DFT results

DFT-r2SCAN gives ZnGa3 [P4/mmm] (+0.5% uniaxial strain along [110]) a density of states within about 0.2 eV of the Fermi level of 0.371 states/eV per atom, a mean Fermi velocity of 12.62 10⁵ m/s and a uniaxial stress, positive in tension of 0.512 GPa.
r2SCAN+SOC gives RhPt2Cu4Ni [I4/mmm] (-1% isotropic strain within the (001) plane) a density of states within about 0.2 eV of the Fermi level of 1.189 states/eV per atom, an energy relative to the unstrained cell of 1.497 meV/atom and a mean in-plane stress, positive in tension of -1.810 GPa.
DFT-HSE06 gives Ru2N [I41/amd] a density of states within about 0.2 eV of the Fermi level of 0.806 states/eV per atom.
DFT-PBEsol gives Tl2AsBi [I-42d] (+2.4% equibiaxial strain in (110), other strain components zero) a density of states within about 0.2 eV of the Fermi level of 0.201 states/eV per atom, an energy relative to the unstrained cell of 9.923 meV/atom and a mean in-plane stress, positive in tension of 1.807 GPa.
TPSS predicts that Cd5Se4Te [I4/mmm] has a density of states within about 0.2 eV of the Fermi level of 0.210 states/eV per atom.
mBEEF gives Sr2FeTaO6 [P4/mmm] a density of states within about 0.2 eV of the Fermi level of 0.146 states/eV per atom and a spin polarisation near the Fermi level of -69.89 %.
DFT-PBEsol predicts that Ge3Si2C [Cm] has a density of states within about 0.2 eV of the Fermi level of 0.097 states/eV per atom.
DFT-PBEsol gives Ag3Cu3Al [R3m] a density of states within about 0.2 eV of the Fermi level of 0.273 states/eV per atom.
DFT-r2SCAN gives Ni3Zn2Sn [P-3m1] (+2.4% shear strain between [11-20] and [0001]) a density of states within about 0.2 eV of the Fermi level of 0.485 states/eV per atom, an energy relative to the unstrained cell of 0.923 meV/atom and a shear stress of 0.921 GPa.
DFT-HSE06 gives Ta4Ni [I4/m] a density of states within about 0.2 eV of the Fermi level of 0.804 states/eV per atom.
DFT (LDA) gives SnTe2 [P63mc] a density of states within about 0.2 eV of the Fermi level of 0.470 states/eV per atom.
DFT (LDA) predicts that Ga5N2PSb2 [R3m] has a density of states within about 0.2 eV of the Fermi level of 0.157 states/eV per atom.
DFT-HSE06 gives ZrNb4Co [P4/mmm] a density of states within about 0.2 eV of the Fermi level of 0.954 states/eV per atom.
DFT-r2SCAN gives Co2NiSn [P4/mmm] (remark: doubtful: it relaxed to a cell whose proportions differ from the given one's by over 8%) a density of states within about 0.2 eV of the Fermi level of 0.825 states/eV per atom, a mean Fermi velocity of 3.205 10⁵ m/s, a spin polarisation near the Fermi level of -44.23 % and a largest spin moment on one atom of 1.718 μB.
v2-sregTM gives Co4PtPd2Ni3 [P4mm] a density of states within about 0.2 eV of the Fermi level of 0.987 states/eV per atom, a spin polarisation near the Fermi level of -63.75 % and a largest spin moment on one atom of 1.900 μB.
WC predicts that TiCrIr6 [P-6m2] has a density of states within about 0.2 eV of the Fermi level of 0.527 states/eV per atom.
AM05 gives MoZr2N [Immm] a density of states within about 0.2 eV of the Fermi level of 0.731 states/eV per atom and a mean Fermi velocity of 2.990 10⁵ m/s.
rSCAN predicts that CoNiSi2 [P21] ([010], [001] shear strain component = +5.4%) has a density of states within about 0.2 eV of the Fermi level of 0.390 states/eV per atom.
DFT-HSE06 gives Zr5Co [Cmmm] a density of states within about 0.2 eV of the Fermi level of 0.875 states/eV per atom.
DFT-r2SCAN gives NbTa3B4 [Pmm2] a density of states within about 0.2 eV of the Fermi level of 0.202 states/eV per atom.
DFT-HSE06 gives FeAl4 [I4/m] a density of states within about 0.2 eV of the Fermi level of 0.334 states/eV per atom.
DFT-r2SCAN predicts that BaAuSn [Pmmm] has a density of states within about 0.2 eV of the Fermi level of 0.604 states/eV per atom.
DFT-HSE06 predicts that Mn4FePtNi4 [P4mm] (+1.6% isotropic strain within the (001) plane) has a density of states within about 0.2 eV of the Fermi level of 0.183 states/eV per atom, a spin polarisation near the Fermi level of 30.44 %, a largest spin moment on one atom of 4.088 μB, an energy relative to the unstrained cell of 3.116 meV/atom and a mean in-plane stress, positive in tension of 2.421 GPa.
MS2 gives Nb2SC MAX phase [P63/mmc] a density of states within about 0.2 eV of the Fermi level of 0.401 states/eV per atom.
DFT-PBEsol gives Mn5CuGe2 [Amm2] (uniaxial strain ∥ [010]: -2%) a density of states within about 0.2 eV of the Fermi level of 0.854 states/eV per atom, a spin polarisation near the Fermi level of 33.21 %, a largest spin moment on one atom of 1.910 μB, an energy relative to the unstrained cell of 3.562 meV/atom and a uniaxial stress, positive in tension of -4.888 GPa.
DFT-HSE06 gives Cd2RhAl3 [R-3m] (P = 10 GPa) a density of states within about 0.2 eV of the Fermi level of 0.224 states/eV per atom, a shear modulus (Hill average) of 66.68 GPa, a Young's modulus (Hill average) of 173.6 GPa, an elastic constant C11 of 214.5 GPa, an elastic constant C12 of 86.78 GPa and an elastic constant C13 of 109.6 GPa.
HSE06+D3(BJ) predicts that PtTaS2Te2 [P3m1] has a density of states within about 0.2 eV of the Fermi level of 0.380 states/eV per atom.
DFT (LDA) predicts that Fe4IrNiSi2 [P-4m2] has a density of states within about 0.2 eV of the Fermi level of 0.880 states/eV per atom, a spin polarisation near the Fermi level of -49.84 %, a largest spin moment on one atom of 2.495 μB, a magnetocrystalline anisotropy (positive for an easy axis) of 0.010 meV/atom, a magnetocrystalline anisotropy per volume (positive for an easy axis) of 0.142 MJ/m³ and an orbital moment of the most magnetic element of 0.042 μB.
AM05 gives Hf5Mo4 [P-3m1] a density of states within about 0.2 eV of the Fermi level of 1.150 states/eV per atom.
MGGAC gives Heusler Co2MnGa (uniaxially strained by -2.4% along [110], zero transverse strain) a density of states within about 0.2 eV of the Fermi level of 0.593 states/eV per atom, a mean Fermi velocity of 2.338 10⁵ m/s, a spin polarisation near the Fermi level of 24.83 % and a largest spin moment on one atom of 3.054 μB. As measured, unstrained Co2MnGa (L21, Fm-3m) has an ordered moment of 3 μB (for Mn).
mBEEF gives Nb2V3Mo [R-3m] (-2% isotropic strain within the (0001) plane) (remark: doubtful: the average over energy may be far from the value at the Fermi level itself, and can even change the other way) a density of states within about 0.2 eV of the Fermi level of 0.720 states/eV per atom.
DFT-PBEsol gives RhCo6Pt [P4/mmm] (-1.5% isotropic strain within the (100) plane) a density of states within about 0.2 eV of the Fermi level of 1.280 states/eV per atom, a spin polarisation near the Fermi level of -48.02 %, a largest spin moment on one atom of 1.765 μB and a mean in-plane stress, positive in tension of -4.395 GPa.